Calculated properties

F4K2Ni (space group I4/mmm)
functional: HSE06
remark: not the ground state; doubtful: it includes the strain energy of another functional's geometry
formation energy: -2.74 eV per atom